Computed values

monoclinic HfO2 (space group P21/c), Mg on Hf's site next to Ti on Hf's site, charge -1, spin 1/2, about C1 symmetry, nucleus: Hf with 7 O at 2.05 to 2.23 Å, 2.23 Å from the atom with the most spin by r2SCAN on HSE06 geometries (remark: this charge is never the stable one; the isotropic part lacks core polarization) -> isotropic component of the ¹⁷⁷Hf hyperfine tensor -17.1 MHz, axial part (A∥ − A_iso)/2 of the ¹⁷⁷Hf hyperfine tensor -0.47 MHz
HfZrO4 (space group Pc), W on Hf's site next to a vacancy of Hf, polar orthorhombic phase, Hf and Zr in alternate (001) planes, charge -1, spin 1/2, about C1 symmetry, nucleus: Hf with 7 O at 2.02 to 2.29 Å, 3.26 Å from the atom with the most spin by r2SCAN on HSE06 geometries (remark: this charge is never the stable one; the isotropic part lacks core polarization) -> isotropic component of the ¹⁷⁷Hf hyperfine tensor -3.08 MHz, axial part (A∥ − A_iso)/2 of the ¹⁷⁷Hf hyperfine tensor -0.15 MHz